| Crystal | Symmetry | System | Theory | Remark | Result |
|---|---|---|---|---|---|
| Ni6Cd2TlSn2 | P-3m1 | (0001) surface, slab: large | RPBE | relaxed again to a volume 8% larger than its try's | adsorption energy of H by RPBE 0.53 eV |
| RuPtZn6 | Fm-3m | (111) surface | RPBE | - | adsorption energy of H by RPBE -0.45 eV; adsorption energy of S by RPBE -0.87 eV; adsorption energy of H less that of S by RPBE 0.42 eV |
| TcCu49Ge6 | #6 | (001) surface | RPBE | - | adsorption energy of H by RPBE -0.35 eV; adsorption energy of OH by RPBE -0.38 eV; adsorption energy of H less that of OH by RPBE 0.02 eV |
| Rb2CaSnO4 | #82 | (100) surface | RPBE | relaxed again to a volume 9% larger than its try's | adsorption energy of H by RPBE -0.15 eV |
| MnAuTe4 | P21/c | (010) surface, slab: large | RPBE | - | adsorption energy of H by RPBE 0.48 eV; adsorption energy of CO by RPBE -0.72 eV; adsorption energy of H less that of CO by RPBE 1.20 eV |
| Ni5Zn3GaAs | R3m | - | RPBE | −0.27 eV and −0.41 eV on other faces | adsorption energy of H by RPBE -0.15 eV |
| LaNi2H6 | #191 | (10-11) surface | RPBE | - | adsorption energy of H by RPBE 0.21 eV |
| LiNiAu6 | P4/mmm | (001) surface | RPBE | - | adsorption energy of H by RPBE 0.25 eV |
| V4CoNi3Cu4 | #99 | (001) surface | RPBE | - | adsorption energy of H by RPBE -0.05 eV; adsorption energy of S by RPBE -1.65 eV; adsorption energy of H less that of S by RPBE 1.60 eV |
| Ti16C5N3 | Cm | (201) surface | RPBE | - | adsorption energy of H by RPBE -1.16 eV |
| Ni2VSn | Cmcm | (010) surface, slab: large | RPBE | - | adsorption energy of H by RPBE -0.10 eV; adsorption energy of OH by RPBE 0.28 eV; adsorption energy of H less that of OH by RPBE -0.38 eV |
| VW6MnZn8Al16 | P2/m | (001) surface | RPBE | - | adsorption energy of H by RPBE -0.50 eV |
| LuNiSn | Pnma | (101) surface | RPBE | - | adsorption energy of H by RPBE -0.71 eV |
| RuRhAs2 | #26 | (110) surface | RPBE | - | adsorption energy of H by RPBE -0.10 eV |
| Ni8Ir15Au4 | C2/m | (001) surface, slab: large | RPBE | - | adsorption energy of H by RPBE 0.17 eV; adsorption energy of O by RPBE 2.08 eV; adsorption energy of H less that of O by RPBE -1.91 eV |
| NiZnSb | F-43m | (110) surface | RPBE | - | adsorption energy of H by RPBE -0.07 eV |
| FeNiAs4 | #10 | (110) surface, slab: large | RPBE | - | adsorption energy of H by RPBE 0.01 eV; adsorption energy of Cl by RPBE -0.26 eV; adsorption energy of H less that of Cl by RPBE 0.26 eV |
| CoCu2GaSb2 | I212121 | - | RPBE | relaxed again to a volume 8% larger than its try's | adsorption energy of H by RPBE -0.23 eV |
| Pd15S2 | #148 | (20-25) surface | RPBE | - | adsorption energy of H by RPBE -0.41 eV |
| full-Heusler Ru2MnGe | - | (110) surface | RPBE | - | adsorption energy of H by RPBE -0.56 eV; adsorption energy of S by RPBE -2.02 eV; adsorption energy of H less that of S by RPBE 1.46 eV |
| ZrIr2Pd2 | #65 | (010) surface | RPBE | - | adsorption energy of H by RPBE -0.11 eV; adsorption energy of OH by RPBE 0.49 eV; adsorption energy of H less that of OH by RPBE -0.61 eV |
| Cr7Se12 | #12 | (001) surface, slab: large | RPBE | - | adsorption energy of H by RPBE -0.33 eV; adsorption energy of OH by RPBE 0.87 eV; adsorption energy of H less that of OH by RPBE -1.20 eV |
| Mg4Rh4Pt3Ge6 | #223 | (111) surface | RPBE | - | adsorption energy of H by RPBE -0.31 eV; adsorption energy of OH by RPBE -0.23 eV; adsorption energy of H less that of OH by RPBE -0.08 eV |
| ScHf2ZrC2N2 | #11 | (001) surface, slab: large | RPBE | - | adsorption energy of H by RPBE 0.58 eV |
| eta-Ta2N3 | Pnma | (100) surface | RPBE | - | adsorption energy of H by RPBE -0.90 eV |
| MgPdAu6 | #69 | - | RPBE | - | adsorption energy of H by RPBE 0.00 eV; adsorption energy of CO by RPBE -0.87 eV; adsorption energy of H less that of CO by RPBE 0.86 eV |
| Cu2RhSiS4 | I-42m | (001) surface | RPBE | - | adsorption energy of H by RPBE -0.19 eV |
| Ni2Cu2Zn3Ge | #59 | (212) surface | RPBE | relaxed again to a volume 9% larger than its try's | adsorption energy of H by RPBE -0.27 eV |
| Ni5Cu6Ga | #173 | (0001) surface | RPBE | - | adsorption energy of H by RPBE -0.17 eV |
| Co2GeAs | #31 | (101) surface, slab: large | RPBE | - | adsorption energy of H by RPBE -0.21 eV; adsorption energy of S by RPBE -0.95 eV; adsorption energy of H less that of S by RPBE 0.74 eV |
| Ta2Ru3Te | #139 | (001) surface, slab: large | RPBE | - | adsorption energy of H by RPBE 0.34 eV; adsorption energy of OOH by RPBE 4.55 eV; adsorption energy of H less that of OOH by RPBE -4.22 eV |
| Ni2VPb | #63 | (010) surface | RPBE | - | adsorption energy of H by RPBE -0.17 eV; adsorption energy of OH by RPBE 0.53 eV; adsorption energy of H less that of OH by RPBE -0.69 eV |